Computed values

* orthorhombic BeSiN2 in Pna21, S dopant on a N site (site 2 of 2), 1 out of 32: r²SCAN+D3(BJ) (remark: doubtful: it includes the strain energy of another functional's geometry) substitution energy E_sub 5.5 eV
* Sn3Ge8Si in P3m1, As dopant on a Si site, 1 out of 4: r²SCAN+D3(BJ)-ATM substitution energy E_sub 0.2 eV
* VAu3 in I4/mmm, Ag dopant on an Au site (site 1 of 2), 1 out of 24: r2SCAN substitution energy E_sub 0.2 eV
* TlCuS in P4/nmm, N dopant on a S site, 1 out of 8: r²SCAN+rVV10 substitution energy E_sub 3.0 eV